Simulation summary

r2SCAN+rVV10 gives a gain peak (mostly the umbrella of CH3 bonded to C) in the infrared difference spectrum (after less before, reacting groups only, field normal to the surface, 20 cm-1 line width) of the step Hf(NEtMe)4 → Hf(NEtMe)3* + NEtMe* on bare α-quartz SiO2(0001), closed by siloxane bridges (supercell cross-section 1.4 nm²) (remark: not checked against measurements; the product may have lower forms) an infrared intensity gained (per cell, as that of one line of the same height) of 21 km/mol. r2SCAN+rVV10 gives a gain peak (mostly the Si-H stretch of SiH bonded to three Si) in the infrared difference spectrum (after less before, reacting groups only, field normal to the surface, 20 cm-1 line width) of the step SbH3(g) → SbH2* + H* (at two bonded surface atoms (bare Si and bare Si)) on Si(110) surface with all other sites capped by H (supercell cross-section 1.3 nm²) (remark: not checked against measurements; this method's intensities are noisy on Si and Ge, and weak ones by twofold or more; the product may have lower forms) an infrared intensity gained (per cell, as that of one line of the same height) of 12 km/mol.